Within r2SCAN+rVV10, AuAg₂PSe₄ in I4̄ is found to have a centroid of the occupied Se 4p PDOS (E_VBM = 0) of -3.43 eV.

Within r2SCAN+rVV10, CsNaThBr6 in P-31c is found to have a centroid of the occupied Br 4p PDOS (E_VBM = 0) of -0.81 eV.

WNiCs₂S₄ in Fddd was studied in r2SCAN+rVV10, where its centroid of the occupied S 3p PDOS (E_VBM = 0) equals -3.67 eV.

VUCl₆ in C2/m was studied in r2SCAN+U+rVV10, where its centroid of the occupied Cl 3p PDOS (E_VBM = 0) equals -3.31 eV.

Within r2SCAN+rVV10, SnPdTe₃ in C2/m is found to have a centroid of the occupied Te 5s PDOS (E_VBM = 0) of -11.28 eV, a tellurium 5p occupation number per atom of 4.2 and a centroid of the occupied Te 5p PDOS (E_VBM = 0) of -2.77 eV.

Ga₂HgCl₈ in C2/m was studied in r2SCAN+rVV10, where its centroid of the occupied Cl 3p PDOS (E_VBM = 0) equals -1.47 eV.

Within r2SCAN meta-GGA, NpCuLiS₃ in Cmcm is found to have a centroid of the occupied S 3p PDOS (E_VBM = 0) of -2.73 eV.

cadmium thiogermanate (Cd₄GeS₆) in Cc was studied in r2SCAN meta-GGA, where its centroid of the occupied S 3p PDOS (E_VBM = 0) equals -1.94 eV.

Within r2SCAN+U+rVV10, CrTlBr₄ in C2/c is found to have a centroid of the occupied Br 4p PDOS (E_VBM = 0) of -2.17 eV.

Within r2SCAN+rVV10, AgLi₂AsI₆ in R3 is found to have a centroid of the occupied I 5p PDOS (E_VBM = 0) of -1.93 eV.

AgTlKCl₃ in P2₁/m was studied in r2SCAN+rVV10, where its centroid of the occupied Ag 4d PDOS (E_VBM = 0) equals -2.12 eV, its chlorine 3p occupation number per atom equals 5.6 and its centroid of the occupied Cl 3p PDOS (E_VBM = 0) equals -1.81 eV.

In₂FeTe₄ in I4̄ was studied in r2SCAN+rVV10, where its centroid of the occupied Te 5s PDOS (E_VBM = 0) equals -11.17 eV, its tellurium 5p occupation number per atom equals 4.4 and its centroid of the occupied Te 5p PDOS (E_VBM = 0) equals -2.59 eV.